Calculated properties

1. TiZrSrBaO6 (F-43m, cubic): r²SCAN lattice constant a 8.122 Å
2. HfSe2, two-dimensional crystal: GGA-PBEsol lattice constant a 3.711 Å, height between the outermost atoms 3.143 Å
3. 2H-MoS2, Ta(Mo) defect, substitution level 1/8: PBE+D3(BJ) lattice constant a 3.176 Å, lattice constant c 11.92 Å, mean distance from the doped site to its 6 nearest neighbours 2.430 Å, change in volume per atom 0.490 %
4. MoWSSe3 (P3m1, trigonal): rev-vdW-DF2 lattice constant a 3.268 Å, lattice constant c 12.87 Å
5. Al3GaPSb2As (Pm, monoclinic), Sn(Sb) defect (next to 4 Al), substitution level 1/8: r²SCAN lattice constant a 6.843 Å, lattice constant b 4.092 Å, lattice constant c 7.204 Å, mean distance from the doped site to its 4 nearest neighbours 2.636 Å, change in volume per atom 0.030 %
6. SnSi4C5 (P3m1), N substituting for C (site 3 of 5), 1 in 20: LDA lattice constant a 3.158 Å, lattice constant c 12.95 Å, mean distance from the doped site to its 4 nearest neighbours 1.946 Å, change in volume per atom -0.470 %
7. Ni2SbPS6 (P31m, trigonal): rev-vdW-DF2 lattice constant a 5.934 Å, lattice constant c 6.227 Å
8. LaC2, (001) film, about 13 Å thick: GGA-PBE lattice constant a 3.948 Å, mean distance to the nearest neighbour 1.718 Å, height between the outermost atoms 11.08 Å